At the PBEsol level, VInO4 in I41/a ([110] axis strained uniaxially by -0.75%) (remark: doubtful) shows an orientationally averaged effective hole mass (harmonic average) of 1.877 mₑ. According to SCAN, In2Ga2SbAs3 in Pm (remark: doubtful: it includes the strain energy of another functional's geometry) has an enthalpy of formation of -0.27 eV atom⁻¹. At the LDA level, Zn3Cd3S5Se in P3m1 ([11-20] axis strained uniaxially by +2%) shows an effective mass of electrons of 0.11 mₑ. At the PET-MAD-S 1.6 (machine-learned potential) level, Ta2SrBaO6 in Amm2 ([100] axis strained uniaxially by +1.6%) shows a strain energy per atom of 2.268 meV atom⁻¹ and a longitudinal stress in uniaxial tension (+) or compression (−) of 3.437 GPa. According to PET-OMAD-S (machine-learned potential), Sc2CaGe2 in P4mm has a lowest q = 0 optical phonon frequency ν_opt (minus sign if imaginary) of 70.47 1/cm. According to PBE+U, GeV2O4 in I212121 has a magnetic moment per atom of 0.00 Bohr magnetons per atom. At the PBE level, TaSbO5 in Pmmm shows an enthalpy of formation of -1.82 eV atom⁻¹. At the PBE level, PbSi in I-4m2 shows an enthalpy of formation of 0.56 eV atom⁻¹. According to r²SCAN+D3(BJ), ZnCdTe2 in P3m1 has a calculated energy band gap of 1.32 eV. According to PBE, AlY2ScO6 in R3 has a volume of 12.4 Å^3/atom. At the PET-MAD-S 1.6 (machine-learned potential) level, MoTa4C5 in R-3m shows a compression modulus of 264 GPa. According to LDA, orthorhombic tridymite (SiO2) in C2221 has a calculated energy band gap of 5.42 eV. Measurements on SiO2 (phase not stated) find a band gap of 9.0 eV (indirect). According to HSE06, PbGeCO6 in P2 (at 2.5 GPa) has a calculated Eg^dir of 2.544 eV. At the PBEsol level, K2ClBr in R-3m (constrained to the Tl2ClBr lattice) shows a nearest-neighbor distance averaged over all atoms of 3.197 angstrom and a mean distance between the potassium site and the 6 closest atoms of 3.222 angstrom. According to LDA, MoWO6 in P4/mmm (5 GPa) has a volume of 13.2 Å^3/atom. According to PBEsol, Mg2Zn3O5 in R3m (+2.4% biaxial strain in the (0001) plane) has a strain energy per atom of 9.472 meV atom⁻¹ and an average in-plane stress (σxx + σyy)/2 (tensile > 0) of 5.879 GPa. At the r2SCAN level, CrLaTeO6 in P-31c shows a largest single-site spin moment (m_max) of 2.850 μ_B. According to PBE, GeSi3 in P2/m ([100] axis strained uniaxially by +0.5%) has a length of lattice vector a of 6.477 angstrom, a lattice parameter b of 3.906 angstrom, a lattice parameter c of 6.746 angstrom, a ρ of 3.053 g/cm³, a nearest-neighbor distance averaged over all atoms of 2.380 angstrom and a minimum first-shell distance around Si of 2.345 angstrom. At the PET-OMat-S (machine-learned potential) level, CoGe in P213 (on the lattice of CoSi) shows a lowest q = 0 optical phonon frequency ν_opt (minus sign if imaginary) of 163.4 1/cm. At the PBEsol level, MnVB2 in Amm2 shows a volume of 8.4 Å^3/atom. At the PET-MAD-S 1.6 (machine-learned potential) level, Al3N2As in P3m1 shows a volume of 13.6 Å^3/atom. At the LDA level, Ge2ZrTiO6 in P4mm shows a volume of 12.5 Å^3/atom. At the MACE-MPA-0 (machine-learned potential) level, Cu2SrBaO4 in Amm2 shows a VRH shear modulus G of 35.06 GPa and an aggregate Young's modulus Y (VRH) of 92.51 GPa. At the PBEsol level, TiZr2SiO8 in Cmm2 shows a volume of 10.8 Å^3/atom. According to WC, Pb2SSe in P4/mmm (remark: doubtful: it includes the strain energy of another functional's geometry) has a structural energy difference relative to the R-3m form of 12.81 meV atom⁻¹. At the PBE level, Li2AgAuPd2O4 in Pmm2 (+1% biaxial strain in the (100) plane) (remark: doubtful: the gap is so narrow that the bands may be inverted) shows an orientationally averaged effective hole mass (harmonic average) of 0.496 mₑ. At the LAK level, In2TeS in R-3m shows an average DOS within approximately ±0.2 eV of the Fermi level of 0.493 states/eV per atom and a Fermi velocity averaged over the Fermi surface of 6.919 10⁵ m/s. According to PET-OMat-S (machine-learned potential), Fe9MnPtPd in Pm has an enthalpy of formation of 0.03 eV atom⁻¹. According to vdW-DF-cx, NbTi2ZrHfN5 in Imm2 has an average DOS within approximately ±0.2 eV of the Fermi level of 0.409 states/eV per atom. According to PBE, ZrHfSi2 in Pmmm (on the lattice of ZrTiSi2) has a nearest-neighbor distance averaged over all atoms of 2.714 angstrom and a mean distance between the hafnium site and the 12 closest atoms of 2.861 angstrom. According to PBEsol, MnNb2B2 in P4/mbm (ferromagnetic (100) planes stacked antiferromagnetically) has a volume of 11.0 Å^3/atom. At the LDA level, SnSi2CGe2 in Cm shows an average DOS within approximately ±0.2 eV of the Fermi level of 0.159 states/eV per atom.